{"formula": "amorphous InGaZnO4 (a-InGaZnO4)", "case": "In atom (bonded to 5 O; 3.88 Å from the defect) at an O vacancy (charge +2; the missing O was bonded to 1 Ga and 3 Zn; nearest metals Zn at 2.1 Å, Zn at 2.6 Å, Zn at 2.7 Å, Ga at 2.9 Å and In at 3.5 Å)", "xc": "r2SCAN", "remark": "such values missed their lab check, which had only other elements; a learned potential made the glass", "¹¹⁵In C_Q [MHz]": 269, "asymmetry parameter η of the electric field gradient tensor": 0.26}